Calculated properties

Compound; Space group; Case; Theory; Result; experiment
WTiMo2Te8; Imm2; -; LDA; calculated band gap 0.00 eV; -
Cs2Li2HfS4; C222; -; PBEsol; mean electron effective mass 0.89 electron masses; -
Pd8Sn3; C2/m, no. 12; -; PBEsol; volume 15.9 Å³ per atom; -
Fr2KGaCl6; Fm-3m, no. 225; -; PBEsol; mean electron effective mass 0.51 electron masses; -
ZrS2; -; nanosheet; HSE06; electron affinity 4.98 eV; -
BaPbCoGe2; I4mm, no. 107; -; PBEsol; "elastic constant C33 123.8 GPa; elastic constant C44 34.51 GPa; Poisson's ratio (Hill average) 0.276; longitudinal speed of sound in a polycrystal 3.906 km/s; transverse speed of sound in a polycrystal 2.173 km/s; elastic Debye temperature 257.9 K"; -
Pd4ZnO8; R-3m, no. 166; -; MGGAC; density of states within about 0.4 eV of the Fermi level 0.577 states/eV per atom; -
BaAu2HfSe4; I222, no. 23; -; r2SCAN; formation energy -1.16 eV per atom; -
NbTaCo3Ir; R3m; -; MACE-MPA-0 (machine-learned potential); formation energy -0.28 eV per atom; -
Mg3Pt4Al; I4/mmm, no. 139; -; SG4; formation energy -0.87 eV per atom; -
Cu2GeTe3; Imm2, no. 44; -; PET-OMat-S (machine-learned potential); volume 27.5 Å³ per atom; -
V3Pb; Cmcm; -; r2SCAN; calculated band gap 0.00 eV; V3Pb (A15, Pm-3n): band gap 0 eV (a metal, no gap)
Zr2Ti2IrCu; P4/mmm, no. 123; -; WC; density of states within about 0.2 eV of the Fermi level 0.604 states/eV per atom; -
PdCrSe4; P2/m, no. 10; -; HLE17; "density of states within about 0.2 eV of the Fermi level 0.399 states/eV per atom; spin polarisation near the Fermi level 28.91 %; largest spin moment on one atom 3.376 μB"; -
CePd2Al3In5; Cm, no. 8; biaxially strained by -3% in the (100) plane; PBEsol; calculated band gap 0.00 eV; -
Sr2IrPtSi2; P-4m2, no. 115; under +1.8% shear between [100] and [001]; BLYP; "density of states within about 0.2 eV of the Fermi level 0.389 states/eV per atom; energy relative to the unstrained cell 0.643 meV/atom; shear stress 0.458 GPa"; -